First-principles data

WC run on chromium monosilicide (CrSi) (P213, cubic), (0 0 1)-oriented surface, 6.8 Å thick film (remark: doubtful: it includes the strain energy of another functional's geometry) finished: surface energy = 2.56 J m-2
PBEsol run on TiAl2 (Cmmm), (010) surface, 12.1 Å film finished: surface energy = 1.74 J m-2
rigid-ion Morse (force field) run on O6 Sn1 Sr2 Ti1 (I4/m, tetragonal), (1 0 0)-oriented surface, 8.5 Å thick film (remark: doubtful) finished: surface energy = 1.65 J m-2
PET-MAD-S 1.6 (machine-learned potential) run on ordered Mg0.25Cd0.75S0.5Se0.5 (Cm, monoclinic), (0 1 0)-oriented surface, 8.4 Å thick film finished: surface energy = 0.44 J m-2
PBE run on Ge2 Sc1 V1 (Pmn21, orthorhombic), (1 0 0)-oriented surface, 3.7 Å thick film finished: surface energy = 1.28 J m-2
PET-OMat-S (machine-learned potential) run on Ge2 Ni1 Pt1 (Pmc21, orthorhombic), (0 1 0)-oriented surface, 6.0 Å thick film finished: surface energy = 1.44 J m-2
PET-MAD-S 1.6 (machine-learned potential) run on NbAl12 (Im-3), (001) surface, 11.4 Å film finished: surface energy = 1.19 J m-2
PBE run on NiH (Fm-3m), (001) surface, 11.2 Å film finished: surface energy = 1.24 J m-2
PBE+D3(BJ) run on B1 calcium oxide, (0 0 1)-oriented surface, 7.2 Å thick film finished: surface energy = 1.11 J m-2; vs experimental value: CaO (Fm-3m): mean surface energy 1.37 J/m² (powder, 296 K, surface enthalpy from heat of solution, heat of dissolution)
PBEsol run on zinc telluride (ZnTe) (F-43m, cubic), (1 1 0)-oriented surface, 4.4 Å thick film (remark: doubtful: it includes the strain energy of another functional's geometry) finished: surface energy = 0.35 J m-2; vs experimental value: surface energy 0.56 J/m² ((110) face, fracture energy, fracture experiments)
r2SCAN run on wurtzite aluminum nitride (P63mc, hexagonal), (10-10)-oriented surface, 8.1 Å thick film finished: surface energy = 2.42 J m-2
PBEsol run on Fe4 Mn3 (R-3m, rhombohedral), (0001)-oriented surface, 5.6 Å thick film (remark: doubtful) finished: surface energy = 2.60 J m-2